First-principles data

Crystal; Symmetry; System; Functional; Remark; Result
Ru2Al3; I4/mmm; on the lattice of W2Al3; DFT (PBEsol); -; "DOS within ~0.2 eV of E_F 0.299 states/eV per atom; direction-averaged Drude plasma frequency 3.817 eV; Drude plasma frequency for light polarized in the basal plane 4.418 eV; unscreened plasma frequency along c 2.166 eV; (ρλ)_avg over directions 18.87 10⁻¹⁶ Ω m²; in-plane ρλ product 14.40 10⁻¹⁶ Ω m²"
rhombohedral elemental antimony; -; under 0.5 GPa; r2SCAN meta-GGA; doubtful; DOS within ~0.2 eV of E_F 0.094 states/eV per atom